## tetragonal W3MoO12 (P4, no. 75)
PBEsol results
calculated largest energy gap near the Fermi level: 0.733 eV
calculated HOMO-LUMO energy gap ΔE_HL: 0.733 eV

## InGaN2 (R-3m), (11-20) surface, 4.7 Å film
r2SCAN results
average nearest-neighbor distance: 2.136 angstrom
vertical distance between the film's topmost and bottommost nuclei: 3.383 angstrom
shortest interatomic distance d_min: 2.076 angstrom

## trigonal Sn2Ge5Si (P3m1, no. 156)
r2SCAN results
density of states within about 0.4 eV of the Fermi energy: 0.089 states/eV per atom

## cubic SnSi3Ge4 (P-43m, no. 215)
PBEsol results
average volume per atom: 23 A^3/atom

## CsCl-type YIr, (110) surface plane, thickness t = 14.3 Å
LDA results
work function Φ: 3.5 eV

## L21 NbFe2Al, Mo at the Nb position (Mo_Nb), site fraction 1/8
MACE-MPA-0 (machine-learned potential) results
ΔE_sub: 0.9 eV

## tungsten ditelluride, Nb at the W position (Nb_W) in a sheet, 8.33% Nb doping
PBEsol results
work function Φ: 4.5 eV

## rhombohedral InGaSeTe (R3m, no. 160), two-dimensional crystal, 3 monolayers
PET-OMAD-S+D3(BJ) (machine-learned potential) results
cleavage energy: 0.5 J/m2

## Ge3Si2C (P3m1), (11-20) surface, 3.7 Å film
PBEsol results
ionisation energy: 4.8 eV

## trigonal InGaAlN3 (P3m1, no. 156), (11-20) surface plane, thickness t = 4.9 Å
LDA results
CBM depth below vacuum: 4.8 eV

## orthorhombic WSnO4 (Cmmm, no. 65), (100) surface plane, thickness t = 6.8 Å
PBEsol results
γ_surf: 1.0 J/m2

## trigonal Nb2CN (P3m1, no. 156), (11-20) surface plane, thickness t = 6.6 Å
PBE results
γ_surf: 1.4 J/m2

## WC-type vanadium nitride (P-6m2, no. 187)
LDA results
remark: doubtful
density of states within about 0.2 eV of the Fermi energy: 0.161 states/eV per atom

## sphalerite zinc selenide, (110) surface plane, thickness t = 8.0 Å
BLYP+D3(BJ) results
γ_surf: 0.7 J/m2
measured: surface energy = 0.6 J/m² ((110) face, fracture energy, fracture experiments)

## V2O2ClBr (Pmm2)
LDA results
density of states at the Fermi level: 0.860 states/eV per atom
spin polarization near the Fermi level: 100 %
maximum local spin moment: 2.133 μ_B

## trigonal B6N3SbP2 (P31m, no. 157)
r2SCAN+SOC results
calculated band gap E_g: 0.0 eV